Simulation summary

Compound & Symmetry & System & Functional & Remark & Result & experiment \\
\hline
Zn₂Ge₃O₈ & P4₃32 & temperature: 300 & HSE06 & - & lattice thermal conductivity (LTC) along the highest-LTC direction, HSE06-BTE, 300 K 11.87 W/(m·K); mean phonon thermal conductivity κph at 300 K for isotopically pure material (Boltzmann transport, HSE06) 12.02 W/(m·K); HSE06-BTE ratio of four-phonon to total scattering for heat-conducting modes at T = 300 K 2.6 %; κ-weighted median phonon MFP (HSE06, BTE, 300 K) 147.3 nm; aa component of the lattice thermal conductivity tensor at 300 K (phonon Boltzmann equation, DFT-HSE06) 11.87 W/(m·K); HSE06-BTE κl ∥ b at 300 K 11.87 W/(m·K) & - \\
melilite-type Sr₂ZnGe₂OS₆ & - & - & r²SCAN+rVV10 & - & theoretical energy band gap 2.84 eV & band gap = 3.3 eV (tetragonal) \\
MnSb₃ & Im3̄ & (110) surface plane & r2SCAN & - & surface energy 0.54 J m-2 & - \\
YSn2 & Cmmm & - & r2SCAN & - & atomic volume 27.6 Å^3/atom & - \\
Ga₄Al₂O₉ & C2/m & - & HSE06 & - & theoretical Eg^dir 4.83 eV; theoretical band gap with SOC 4.79 eV; mass density 5.24 g/cm³; energy relative to the most stable decomposition products 2 meV per atom & - \\
AlB2-type MgB2 & P6/mmm & (10-11) surface & PBEsol & - & surface energy 1.99 J m-2 & - \\
HoRhO₃ perovskite & - & - & HSE06 & 4f levels left out & theoretical Eg^dir 2.70 eV; theoretical band gap with SOC 2.68 eV & - \\
Lu₂MgTe₄ & Fd3̄m & - & r2SCAN & - & shear modulus 17 GPa; modulus of elasticity 45 GPa & - \\
β-Nb₂C & - & (101̄1) surface plane & r2SCAN & - & surface energy 2.81 J m-2 & - \\
Ba₃MgTaNbO₉ & P3m1 & gap: HSE06, wavelength: 589, thickness: 500 & r²SCAN with independent particles and HSE06's gap, at long wavelengths & - & zero-frequency IPA refractive index n(0) 2.07; IPA birefringence Δn(0) in the static limit 0.021 & - \\
Nb₂PtTe₆ & C2/m & (001) surface plane & r²SCAN+rVV10 & - & work function Φ 5.15 eV & - \\
BaCu3Ga2 & Cmmm & - & r2SCAN & - & atomic volume 18.2 Å^3/atom & - \\
LiAg₃O₄ & Cmmm & (100) surface plane & r2SCAN & - & surface energy 0.64 J m-2 & - \\
chalcopyrite BeSiAs₂ & - & - & r2SCAN & - & phonon thermal conductivity κph in the direction where it is highest, from the Boltzmann equation with r2SCAN at 300 K 124.73 W/(m·K); relative increase in r²SCAN κ_lat at T = 300 K on removing phonon-isotope scattering 0.97 % & - \\
NaLiTe & Pnma & wavelength: 315, thickness: 2000, diameter: 80, bias: 5, gap: HSE06, bands: semilocal, hole mobility: 1 & HSE06, with r²SCAN's spin-orbit correction & with an input set by hand & theoretical photodiode band gap 3.24 eV & - \\
Ag₂HgSiS₄ & I4̄2m & bands: hse06, direction: fastest, kelvin: 300, field: 100, length: 50, screening: 0.0232 & ensemble Monte Carlo (on r²SCAN's valleys corrected by HSE06, with an input set by hand) & with an input chosen by hand & Monte Carlo electron mobility along the field 840 cm² V⁻¹ s⁻¹ & - \\
Mn₂FeGe & F4̄3m & - & r2SCAN & - & mass density 7.68 g/cm³; energy relative to the most stable decomposition products 88 meV per atom; cohesive energy (E_coh) 3.80 eV per atom; D(EF) 0.59 per eV per atom & - \\
Nd₂Co₂In & P4/mbm & - & r2SCAN & - & formation energy per atom -0.17 eV per atom & - \\
Sc₂ZrCo & Pnma & - & PBEsol & - & formation energy per atom -0.22 eV per atom & - \\
TbTe & Fm3̄m & wavelength: 532, thickness: 10 & PBEsol, for the best-conducting or the mean polarisation & above a zero of ε1 at 2.09 eV that is too damped to count & lowest plasmon energy ħω_p (highest-conductivity or averaged polarization) 13.53 eV & - \\
Sr5Rh6O18 & Im-3 & - & r2SCAN & - & formation energy per atom -1.57 eV per atom & - \\
Sr₃(AsO₄)₂ & R3̄m & - & r²SCAN+rVV10 & - & shear modulus 48 GPa; modulus of elasticity 124 GPa & - \\
CsSb₂S₄ & P1̄ & (101̄) surface plane & r2SCAN & - & IP 4.36 eV & - \\
Li₄MnSn₂Se₇ & Cc & - & Meep, on r²SCAN with the gap of HSE06 & - & extinction ratio of the wire-grid polariser at a wavelength of 365 nm 6.1 dB; wire-grid polarizer transmittance at 365 nm 85 % & - \\